Computed values

chd ligand loss on Rh(211) (RhO(chd)* → RhO* + chd*), chd: 1,3-cyclohexadiene by harmonic transition-state theory on rev-vdW-DF2 (remark: this method missed its lab check on barriers; the barrier may be too low, as DFT didn't follow the whole path) → log10 kf(200 °C) in s⁻¹ 11.2, log10 kf(300 °C) in s⁻¹ 11.4, log10 kf(400 °C) in s⁻¹ 11.6, log10 kb (s⁻¹ per site, unit coverages) at 300 °C 6.6
splitting of chemisorbed MoOCl into adsorbed MoO and a chlorine adatom on Si-terminated MoSi₂(112) with the tetragonal structure by harmonic transition-state theory on rev-vdW-DF2 (remark: this method missed its lab check on barriers) → log10 kf(200 °C) in s⁻¹ 4.8, log10 kf(300 °C) in s⁻¹ 6.1, log10 kf(400 °C) in s⁻¹ 7.1, log10 kb (s⁻¹ per site, unit coverages) at 300 °C 7.4
I atom transfer from adsorbed CH₃I to the Al-terminated Al₃Ti(110) surface, leaving CH₃* by harmonic transition-state theory on RPBE//rev-vdW-DF2 → log10 kf(200 °C) in s⁻¹ 5.4, log10 kf(300 °C) in s⁻¹ 6.6, log10 kf(400 °C) in s⁻¹ 7.5, log10 kb (s⁻¹ per site, unit coverages) at 300 °C -4.6, base-10 logarithm of the reactive sticking coefficient at 300 °C -8.5
H atom transfer from adsorbed CH₂N to the Si-terminated Mo₅Si₃(110) surface, leaving HCN* by harmonic transition-state theory on rev-vdW-DF2 (remark: this method missed its lab check on barriers; the barrier may be too low, as DFT didn't follow the whole path) → log10 kf(200 °C) in s⁻¹ 2.8, log10 kf(300 °C) in s⁻¹ 4.6, log10 kf(400 °C) in s⁻¹ 5.9, log10 kb (s⁻¹ per site, unit coverages) at 300 °C 6.9
F atom transfer from adsorbed AlH(CH₃)F to the Al-terminated Al₃Ta(110) surface, leaving AlH(CH₃)* by harmonic transition-state theory on rev-vdW-DF2 (remark: this method missed its lab check on barriers) → log10 kf(200 °C) in s⁻¹ 6.9, log10 kf(300 °C) in s⁻¹ 8.1, log10 kf(400 °C) in s⁻¹ 8.9, log10 kb (s⁻¹ per site, unit coverages) at 300 °C 13.1, base-10 logarithm of the reactive sticking coefficient at 300 °C 0.0
the reaction Al(Me-amd)(CH3)* → Al(CH3)* + Me-amd* on Ni(111), Me-amd: N,N'-dimethylacetamidinate by harmonic transition-state theory on rev-vdW-DF2 (remark: this method missed its lab check on barriers) → log10 kf(200 °C) in s⁻¹ 8.3, log10 kf(300 °C) in s⁻¹ 9.2, log10 kf(400 °C) in s⁻¹ 9.9, log10 kb (s⁻¹ per site, unit coverages) at 300 °C 9.6
reaction MoO2(acac)2* → MoO2(acac)* + acac* on Mo(110) precovered with 9.1 H per nm², 1.75 nm² cell, acac: acetylacetonate by harmonic transition-state theory on rev-vdW-DF2 (remark: this method missed its lab check on clean surfaces' barriers; the barrier may be too high, as the path starts above the reactants' lowest state; the path may rise further; only an estimate, as no saddle converged; may be too fast, as any rise to the separated fragments isn't counted) → log10 kf(200 °C) in s⁻¹ -0.6, log10 kf(300 °C) in s⁻¹ 1.7, log10 kf(400 °C) in s⁻¹ 3.4, log10 of the reactive uptake coefficient at 300 °C, excluding site blocking by the layer 0.0
the reaction O2* → 2 O* on Al-terminated RuAl(100) by harmonic transition-state theory on r2SCAN+rVV10//rev-vdW-DF2 (remark: the same calculation in rev-vdW-DF2 missed its lab check on barriers; it probably has a faster way to split; the saddle is mainly another motion than the bond's breaking) → log10 kf(200 °C) in s⁻¹ 11.6, log10 kf(300 °C) in s⁻¹ 11.8, log10 kf(400 °C) in s⁻¹ 11.8, log10 kb (s⁻¹ per site, unit coverages) at 300 °C -20.4, base-10 logarithm of the reactive sticking coefficient at 300 °C 0.0
Al(N(CH₃)₂)2Br* → Al(N(CH₃)₂)Br* + N(CH₃)₂* on the Al/Sc-terminated Al₃Sc(111) surface by harmonic transition-state theory on r2SCAN+rVV10//rev-vdW-DF2 (remark: the same calculation in rev-vdW-DF2 missed its lab check on barriers) → log10 kf(200 °C) in s⁻¹ 6.5, log10 kf(300 °C) in s⁻¹ 7.7, log10 kf(400 °C) in s⁻¹ 8.5, log10 kb (s⁻¹ per site, unit coverages) at 300 °C 7.5, base-10 logarithm of the reactive sticking coefficient at 300 °C 0.0
SiCl₃N(CH₃)₂* → N(CH₃)₂* + SiCl₃* step on Si-terminated RhSi(011), MnP prototype, with b < a < c by harmonic transition-state theory on optB88-vdW//rev-vdW-DF2 (remark: the same calculation in rev-vdW-DF2 missed its lab check on barriers; further bonds break past the saddle) → log10 kf(200 °C) in s⁻¹ 7.1, log10 kf(300 °C) in s⁻¹ 8.0, log10 kf(400 °C) in s⁻¹ 8.6, log10 kb (s⁻¹ per site, unit coverages) at 300 °C 0.0, base-10 logarithm of the reactive sticking coefficient at 300 °C -1.4
CH₂C(O)CHO* → CH₂C(O)CO* + H* on Cu(111) by harmonic transition-state theory on RPBE//rev-vdW-DF2 → log10 kf(200 °C) in s⁻¹ 3.7, log10 kf(300 °C) in s⁻¹ 5.3, log10 kf(400 °C) in s⁻¹ 6.5, log10 kb (s⁻¹ per site, unit coverages) at 300 °C 9.4
reaction Al(CH3)2(Cp)* → Al(CH3)(Cp)* + CH3* on Al-terminated γ-TiAl(110) by harmonic transition-state theory on r2SCAN+rVV10//rev-vdW-DF2 (remark: the same calculation in rev-vdW-DF2 missed its lab check on barriers; the saddle has no imaginary mode on a rigid slab; the slab's lower magnetic state isn't used) → log10 kf(200 °C) in s⁻¹ 12.2, log10 kf(300 °C) in s⁻¹ 12.3, log10 kf(400 °C) in s⁻¹ 12.3, log10 kb (s⁻¹ per site, unit coverages) at 300 °C 10.9, base-10 logarithm of the reactive sticking coefficient at 300 °C 0.0